First-principles data

We ran GGA-PBEsol on MgPrGa in P-62m and found that its D(E) averaged from about 0.2 eV below to about 0.2 eV above E_F is 2.815 states/eV per atom, its spin polarisation in the vicinity of the Fermi level is 80.67 % and its largest atomic spin magnetic moment is 2.087 μB.
When the (010) surface of BaNiF4 in Cmc21 (21.6 Å film) is calculated with PBEsol+U, the largest atomic spin magnetic moment is 1.872 μB.
We ran HSE12s on ordered SrCuSi0.5Ge1.5 in Pm, #6 and found that its theoretical band-gap energy is 0.00 eV.
When BaMgSeSO8 in R3, #146 is calculated with r²SCAN, the transverse sound velocity v_t of the polycrystalline aggregate is 2.898 km s⁻¹ and the Debye temperature derived from elastic moduli is 404.8 K.
We ran r²SCAN on LiCdInSe3 in Cm and found that its formation enthalpy is -0.95 eV atom⁻¹.
When In incorporated on the Cd sublattice (InCd) in ordered Cd0.25Zn0.75Se0.5Te0.5 in P3m1, #156 (substitution level 1/4) is calculated with GGA-PBEsol, the substitution energy is 0.77 eV.
We ran r²SCAN on the Ca4GeS5 (1 0 0) surface in I4, #79 (film 4.4 angstroms in thickness) and found that its surface formation energy is 0.63 J m-2.
We ran GGA-PBEsol on a neutral Ni-on-Ge antisite in CaNiRuGe2 in I-4m2 (25-atom cell, from the pure elements) and found that its formation energy is 1.70 eV.
When ordered Ga0.6Al0.4P0.8Sb0.2 in C2, #5 is calculated with evGW0@PBEsol, the theoretical band-gap energy is 1.40 eV.
When In substituting for Sn in ScAgSn in P63mc (1 in 12) is calculated with WC (remark: doubtful: it includes the strain energy of another functional's geometry), the substitution energy is 0.55 eV.
When Ge incorporated on the Ga sublattice (GeGa) (8-fold site) in SrLaGa2 in P-1, #2 (substitution level 1/16) is calculated with AM05 (remark: doubtful: it includes the strain energy of another functional's geometry), the substitution energy is -0.60 eV.
We ran MACE-MPA-0 (machine-learned potential) on the (001) surface of PdNi2P in Cmcm (9.7 Å film) and found that its surface formation energy is 1.83 J m-2.